Calculated properties

CsSnCl2Br (P4/mmm), +3% biaxial strain in the (001) plane by PBEsol → volume 37.3 Å³ per atom